Simulation summary

compound & symmetry & theory & remark & enthalpy of mixing ΔH_mix from the Immm end members Pd₃Ag₄ and Pd₃Hg₄ [meV/atom] \\
\hline
Hg₃AgPd₃ & C2/m, no. 12 & PBEsol & doubtful: the cell and its end members may not have kept one structure & -41.77 \\